DFT (r2SCAN) predicts that Sc3RhZn8 (R3m, rhombohedral) has a CIE 1976 lightness of 78, a CIELAB red-green coordinate a* of 2, a color parameter b* of 4 and a chroma in the CIE L*a*b* colour space of 5.
DFT (r2SCAN) gives Ba3Pt3Zn (Cmcm) a CIE 1976 lightness of 71, a CIELAB red-green coordinate a* of -4, a color parameter b* of 2 and a chroma in the CIE L*a*b* colour space of 5.
DFT (r2SCAN) predicts that BaPt2Ge (Pnma, orthorhombic) has a CIE 1976 lightness of 78, a CIELAB red-green coordinate a* of 1, a color parameter b* of 7 and a chroma in the CIE L*a*b* colour space of 7.
DFT (r2SCAN) predicts that Ta5Ge (Cmmm) has a CIE 1976 lightness of 80, a CIELAB red-green coordinate a* of 1, a color parameter b* of 6 and a chroma in the CIE L*a*b* colour space of 6.
DFT (r2SCAN) gives HfNiRhAl (F-43m, cubic) a CIE 1976 lightness of 68, a CIELAB red-green coordinate a* of 3, a color parameter b* of -5 and a chroma in the CIE L*a*b* colour space of 5.
DFT (r2SCAN) gives Cu3Si (I4/mmm) a CIE 1976 lightness of 84, a CIELAB red-green coordinate a* of 7, a color parameter b* of 11 and a chroma in the CIE L*a*b* colour space of 13.
DFT (r2SCAN) gives Sc5Mg2Rh2Pt (P4/mbm, tetragonal) a CIE 1976 lightness of 77, a CIELAB red-green coordinate a* of 5, a color parameter b* of 5 and a chroma in the CIE L*a*b* colour space of 7.
DFT (r2SCAN) predicts that Ca3In2Si4 (C2/m) has a CIE 1976 lightness of 77, a CIELAB red-green coordinate a* of 3, a color parameter b* of -1 and a chroma in the CIE L*a*b* colour space of 3.
DFT (r2SCAN) predicts that Y2InAl2 (Cmmm) has a CIE 1976 lightness of 78, a CIELAB red-green coordinate a* of 3, a color parameter b* of -1 and a chroma in the CIE L*a*b* colour space of 4.
DFT (r2SCAN) predicts that In3Al (P4/mmm) has a CIE 1976 lightness of 97, a CIELAB red-green coordinate a* of 0.00, a color parameter b* of 0.00 and a chroma in the CIE L*a*b* colour space of 1.
DFT (r2SCAN) gives Hf2ZrInB (P4/mmm, tetragonal) a CIE 1976 lightness of 75, a CIELAB red-green coordinate a* of 3, a color parameter b* of -10 and a chroma in the CIE L*a*b* colour space of 10.
DFT (r2SCAN) gives La2Pt6Sn (C2/m, monoclinic) a CIE 1976 lightness of 78, a CIELAB red-green coordinate a* of 2, a color parameter b* of 4 and a chroma in the CIE L*a*b* colour space of 5.
DFT (r2SCAN) gives V2WFe (P4/mmm) a CIE 1976 lightness of 82, a CIELAB red-green coordinate a* of 0.00, a color parameter b* of 2 and a chroma in the CIE L*a*b* colour space of 2.
DFT (r2SCAN) gives Sr2Mg4InSn3 (P-4m2, tetragonal) a CIE 1976 lightness of 75, a CIELAB red-green coordinate a* of -3, a color parameter b* of -7 and a chroma in the CIE L*a*b* colour space of 8.
DFT (r2SCAN) gives La2Pd5Zn2 (P4/mmm, tetragonal) a CIE 1976 lightness of 73, a CIELAB red-green coordinate a* of 3, a color parameter b* of -4 and a chroma in the CIE L*a*b* colour space of 5.
DFT (r2SCAN) gives Mn2Al (Cmcm, orthorhombic) a CIE 1976 lightness of 77, a CIELAB red-green coordinate a* of -1, a color parameter b* of 2 and a chroma in the CIE L*a*b* colour space of 3.
DFT (r2SCAN) gives Ca2ScRh7As3 (I-4m2, tetragonal) a CIE 1976 lightness of 79, a CIELAB red-green coordinate a* of 3, a color parameter b* of 1 and a chroma in the CIE L*a*b* colour space of 3.
DFT (r2SCAN) predicts that ScRuRhIn (F-43m) has a CIE 1976 lightness of 72, a CIELAB red-green coordinate a* of 4, a color parameter b* of 2 and a chroma in the CIE L*a*b* colour space of 5.
DFT (r2SCAN) gives YHfN2 (R-3m, rhombohedral) a CIE 1976 lightness of 86, a CIELAB red-green coordinate a* of -4, a color parameter b* of 95 and a chroma in the CIE L*a*b* colour space of 95.
DFT (r2SCAN) gives CrFe3 (Pm-3n, cubic) a CIE 1976 lightness of 82, a CIELAB red-green coordinate a* of 0.00, a color parameter b* of 5 and a chroma in the CIE L*a*b* colour space of 5.
r2SCAN+rVV10 gives CoPtS4 (P2/m, monoclinic) a CIE 1976 lightness of 73, a CIELAB red-green coordinate a* of -1, a color parameter b* of -6 and a chroma in the CIE L*a*b* colour space of 6.
r2SCAN+rVV10 gives La2Al2Se (R-3m, rhombohedral) a CIE 1976 lightness of 73, a CIELAB red-green coordinate a* of 3, a color parameter b* of 6 and a chroma in the CIE L*a*b* colour space of 7.
DFT (r2SCAN) predicts that Sc2Cu5Zn12 (R-3m, rhombohedral) has a CIE 1976 lightness of 79, a CIELAB red-green coordinate a* of 3, a color parameter b* of 15 and a chroma in the CIE L*a*b* colour space of 15.
DFT (r2SCAN) predicts that ScTi3Sb2 (I4mm, tetragonal) has a CIE 1976 lightness of 72, a CIELAB red-green coordinate a* of 4, a color parameter b* of 4 and a chroma in the CIE L*a*b* colour space of 6.